C₁₆H₁₃NO₃ (P1̄, no. 2) by r2SCAN+rVV10 → n(C 2p) per atom summed over filled states 2.7, VBM-referenced center of mass of the occupied C 2p partial DOS -5.31 eV, n(H 1s) per atom summed over filled states 0.7, VBM-referenced center of mass of the occupied H 1s partial DOS -5.98 eV, n(O 2p) per atom summed over filled states 4.5, VBM-referenced center of mass of the occupied O 2p partial DOS -4.88 eV
ScIrAs (P6̄2m, no. 189) by r2SCAN meta-GGA → imaginary dielectric function ε2 (interband only) at 3 eV 17, imaginary dielectric function ε2 (interband only) at 5 eV 11
Pd₃PtGe₄ (Pm, no. 6) by r2SCAN meta-GGA → second-order elastic constant C46 -0.9 GPa
Li6Mn5Fe(BO3)6 (Pm) by r2SCAN+U → total magnetic moment per atom 0.0 μB/atom
Cr₅MnIr₆ (Immm, no. 71) by r2SCAN meta-GGA → E_form -0.3 eV per atom
YNbRh₂Sb₂ (Pmn2₁, no. 31) by r2SCAN meta-GGA → convex hull distance ΔE_hull 0.0 meV per atom, cohesive energy of the solid 5.36 eV per atom, crystal density 8.24 g/cc, E_form (SOC) -0.936 eV per atom
CaRhAl₅ (P4/mmm, no. 123) by r2SCAN meta-GGA → calcium electric field gradient (Vzz) 0.00 ×10²¹ V/m², rhodium electric field gradient (Vzz) -0.84 ×10²¹ V/m², asymmetry parameter of the electric field gradient at Rh 0.00
La₂Cu₂Au₃ (Cmcm, no. 63) by r2SCAN meta-GGA → ρλ along the worst axis 23.2 ×10⁻¹⁶ Ω m²